Computed values

A C atom (in C9H24HfN3; bonded to 3 H and C; one of 3 alike) of the adsorbed product of the step O-H* + Hf(NEtMe)4 → O-Hf(NEtMe)3* + HNEtMe on SiO2(101) (α-cristobalite, single SiOH: 4.9 nm⁻²) (0.61 nm⁻² coverage) was studied in r²SCAN ΔSCF on r²SCAN+rVV10 geometries (remark: its lab check passed, but had no case like this; the product may have lower forms), where its C 1s XPS peak position on a binding-energy scale zeroed at the adsorbate-free surface's vacuum level and calibrated with one measured line equals 289.91 eV.